Fe₇Co₂ intermetallic in P3̄m1, #164, (101̄0) face, 6.9 Å film by HSE03 -> magnetic moment 2.70 Bohr magnetons per atom
VInF3 in C2/m, (010) surface, 8.0 Å film by DFT-PBEsol -> magnetic moment 0.48 Bohr magnetons per atom
protactinium chloride PaCl₄ in I4₁/amd, #141 by PBEsol+SOC (remark: doubtful) -> magnetic moment 0.10 Bohr magnetons per atom
BaY2NiO5 in Immm, (100) surface, 5.6 Å film by DFT-PBEsol (remark: not the ground state; doubtful: two programs disagree under PBEsol) -> magnetic moment 0.22 Bohr magnetons per atom